Computed values

We ran r2SCAN on tetragonal Pt2FeNb (space group No. 123) and found that its volume is 15.1 Å³/atom.
We ran r2SCAN, of the electrons alone, at long wavelengths on rhombohedral ordered CuBr0.5Cl0.5 (space group No. 166) and found that its RI is 2.537 and its birefringence δ is 0.032.
When layered NbLiO2 is calculated with r2SCAN, the largest principal effective mass of holes is 2.02 mₑ, the splitting between the top two valence bands at the VBM is 0.44 eV, the closest approach in energy of the next band to the lowest conduction band in the vicinity of the CBM is 0.00 eV and the minimum VB1–VB2 splitting over states near the VBM is 0.18 eV.
When NaPdP (space group P213) is calculated with r2SCAN, the minimum plasma energy ħω_p over all directions is 2.74 eV, the ωp (maximum over directions) is 2.74 eV, the rms Fermi velocity is 5.30 10⁵ m/s, the ρ0λ is 34.9 10⁻¹⁶ Ω m², the ρλ along the best axis is 34.9 10⁻¹⁶ Ω m² and the ρ0λ along the worst transport axis is 34.9 10⁻¹⁶ Ω m².